We ran PET-MAD-S 1.6 (machine-learned potential) on InGaNAs (P3m1) and found that its lowest zone-center optical phonon frequency (negative if imaginary) is 77.86 cm^-1.
We ran DFT-PBEsol on ScZnAlO4 (R3m) and found that its lowest zone-center optical phonon frequency (negative if imaginary) is 92.40 cm^-1, its mean clamped-ion dielectric constant is 4.230, its n_avg (long-wavelength limit, mean over directions) is 2.057 and its linear birefringence (e-ray index minus o-ray index) is -0.007.
When WMoTe4 (Pmmn) is calculated with optB88-vdW, the lowest zone-center optical phonon frequency (negative if imaginary) is 18.14 cm^-1.
We ran DFT-PBEsol on Al2CS (R3m) and found that its lowest zone-center optical phonon frequency (negative if imaginary) is 142.7 cm^-1.
We ran PET-OMat-S (machine-learned potential) on RuNiSi (P-62m) and found that its lowest zone-center optical phonon frequency (negative if imaginary) is 89.07 cm^-1.
We ran MACE-MPA-0 (machine-learned potential) on CoNiGeSi (Pmn21) and found that its lowest zone-center optical phonon frequency (negative if imaginary) is 122.5 cm^-1.
When InGa2Al2As5 (Imm2) is calculated with PET-OMAD-S (machine-learned potential), the lowest zone-center optical phonon frequency (negative if imaginary) is 46.89 cm^-1.
When CdHg4S5 (I-4m2) is calculated with MACE-MPA-0 (machine-learned potential), the lowest zone-center optical phonon frequency (negative if imaginary) is 23.27 cm^-1.
We ran PET-OMAD-S (machine-learned potential) on HfTa2Nb2C5 (Imm2) and found that its lowest zone-center optical phonon frequency (negative if imaginary) is 94.68 cm^-1.
When FeCoB2 (P21/m) is calculated with PET-OMat-S (machine-learned potential), the lowest zone-center optical phonon frequency (negative if imaginary) is 191.8 cm^-1.
We ran MACE-MPA-0+D3(BJ) (machine-learned potential) on Mg2Ge3O8 (C2/m) and found that its lowest zone-center optical phonon frequency (negative if imaginary) is 160.0 cm^-1.
We ran DFT-PBEsol on BeZn3S3Se (R3m) and found that its lowest zone-center optical phonon frequency (negative if imaginary) is 49.98 cm^-1.
We ran SevenNet-0+D3(BJ) (machine-learned potential) on MgSn3O4 (I4mm) and found that its lowest zone-center optical phonon frequency (negative if imaginary) is 63.10 cm^-1.
We ran MACE-MPA-0 (machine-learned potential) on Ni2GaAs (Pmn21) and found that its lowest zone-center optical phonon frequency (negative if imaginary) is 79.92 cm^-1.
We ran SevenNet-l3i5 (machine-learned potential) on Zn5S4Te (I-4m2) and found that its lowest zone-center optical phonon frequency (negative if imaginary) is 44.48 cm^-1.
We ran DFT-PBEsol on Ti4CN3 (P4/mmm) and found that its lowest zone-center optical phonon frequency (negative if imaginary) is 202.0 cm^-1.